Calculated properties

PBEsol+DMFT gives monoclinic RhAg2F8 in C2/m, #12 a largest paramagnetic-state d-shell local moment at long times of 0.872 Bohr magnetons, a highest instantaneous on-site magnetic moment of the d electrons of 1.400 Bohr magnetons and a quasiparticle mass renormalization of 1.320.

HSE06 hybrid DFT predicts that tetragonal FeNi2W in P4/mmm, #123 (remark: doubtful: it includes the strain energy of another functional's geometry) has an energy relative to the composition-weighted average of Fe3W and Ni3W in their Pm-3m forms of 62.97 meV/atom.

HSE06 hybrid DFT predicts that a substitutional Cu impurity at the Ir site (next to 6 Ir and 6 Ta) in tetragonal Ta4Ir5 in I4/mmm, #139 (on 1 of 15 sublattice sites) has a density of states N(E) averaged over approximately E_F ± 0.4 eV of 0.470 states/eV per atom.

PBEsol+DMFT predicts that Cu3NiO4 in Fmmm has a theoretical E_g of 2.06 eV.

PBEsol+D3 gives neutral interstitial F in orthorhombic GaB4P5 in Imm2, #44 (supercell size: 30 atoms, reference: pure elements) (remark: doubtful: it includes the strain energy of another functional's geometry) a defect formation enthalpy ΔH_f of 0.43 eV.

TASK predicts that Mo substituting for Tc in LiCa2TcH6 in Fm-3m (1 in 4) has a total spin magnetic moment of the cell of 1 Bohr magnetons and a maximum local spin moment of 0.793 Bohr magnetons.

SevenNet-l3i5 (machine-learned potential) gives the (11-20) surface of RhCo3Ni2 in P3m1 (3.8 Å film) an E_surf of 2.23 J/m^2.

HSE06 hybrid DFT gives Se substituting for Cl in K2MnCl6 in Fm-3m (1 in 24) (remark: doubtful) a theoretical maximum gap around the Fermi energy of 1.148 eV.